Formula	Symmetry	Case	Method	Result
orthorhombic SrCO<sub>3</sub>	Pnma	(110) surface, 8.4 Å film	PBE	average nearest-neighbour interatomic distance 1.524 Å; slab thickness between the outermost nuclei 8.143 Å; minimum nearest-neighbour distance 1.276 Å
orthorhombic NbTaHfC<sub>3</sub>	Imm2	(010) surface, 9.0 Å film	PBEsol	average nearest-neighbour interatomic distance 2.160 Å; slab thickness between the outermost nuclei 6.800 Å; minimum nearest-neighbour distance 2.056 Å
Ru2FeSi	Fm-3m	(110) surface, 6.3 Å film	PBE	average nearest-neighbour interatomic distance 2.509 Å; slab thickness between the outermost nuclei 4.344 Å; minimum nearest-neighbour distance 2.466 Å
orthorhombic VScGe<sub>2</sub>Si<sub>2</sub>	Amm2	(010) surface, 7.3 Å film	PBEsol	average nearest-neighbour interatomic distance 2.516 Å; slab thickness between the outermost nuclei 6.025 Å; minimum nearest-neighbour distance 2.409 Å
tetragonal GaRbF<sub>4</sub>	I-4m2	(100) surface, 3.7 Å film	LDA	average nearest-neighbour interatomic distance 2.033 Å; slab thickness between the outermost nuclei 2.326 Å; minimum nearest-neighbour distance 1.833 Å
CsCl-type TiRu	-	(110) surface, 17.2 Å film	r2SCAN	average nearest-neighbour interatomic distance 2.615 Å; slab thickness between the outermost nuclei 15.25 Å; minimum nearest-neighbour distance 2.513 Å
trigonal Sn<sub>2</sub>CuAu	P-3m1	(10-10) surface, 11.0 Å film	PBEsol	average nearest-neighbour interatomic distance 2.642 Å; slab thickness between the outermost nuclei 9.399 Å; minimum nearest-neighbour distance 2.612 Å
tetragonal VNbO<sub>4</sub>	I4<sub>1</sub>md	(110) surface, 9.4 Å film	PBEsol	average nearest-neighbour interatomic distance 1.894 Å; slab thickness between the outermost nuclei 9.074 Å; minimum nearest-neighbour distance 1.818 Å
epsilon-Cu<sub>3</sub>Sb	-	(100) surface, 6.4 Å film	PBE	average nearest-neighbour interatomic distance 2.583 Å; slab thickness between the outermost nuclei 4.908 Å; minimum nearest-neighbour distance 2.483 Å
monoclinic NbHfS<sub>4</sub>	P2/m	atomically thin sheet, 2 layers	PBE+D3(BJ)	average nearest-neighbour interatomic distance 2.487 Å; vertical distance between the top and bottom atoms 8.790 Å; average interlayer distance d 5.754 Å
Na3As-type Na<sub>3</sub>P	-	(0001) surface, 13.2 Å film	PBEsol	average nearest-neighbour interatomic distance 2.878 Å; slab thickness between the outermost nuclei 11.61 Å; minimum nearest-neighbour distance 2.844 Å
B3AlN4	P3m1	(11-20) surface, 6.7 Å film	PBEsol	average nearest-neighbour interatomic distance 1.545 Å; slab thickness between the outermost nuclei 6.094 Å; minimum nearest-neighbour distance 1.411 Å